compound  system  functional  remark  C 1s binding energy (referenced to the vacuum level of the adsorbate-free surface, calibrated to one measured line) [eV]
amorphous SiO2 with 4.1 OH per nm²  C atom (in C3H9OSi; bonded to 3 H and Si; one of 2 alike) of the adsorbed product of the step O-H* + SiMe3(OMe) → O-SiMe2(OMe)* + CH4, coverage 0.69 per nm²  HSE06 ΔSCF on r2SCAN+rVV10 geometries  its lab check passed, but had no case like this; one small patch, and a learned potential made the glass; the surface is metastable, as it has a lower form; the product may have lower forms  289.93